Calculated properties

formula; symmetry; method; γ_surf [J m-2]
(112)-oriented ZrMn₂Fe₆ surface; No. 141; DFT-r2SCAN; 2.08